Calculated properties

## MgZn4Se3Te2 [Cm]
SevenNet-0 (machine-learned potential) results
formation energy: -0.7 eV/atom

## InS3Y [Cmc21, #36]
rVV10 results
formation energy: -1.4 eV/atom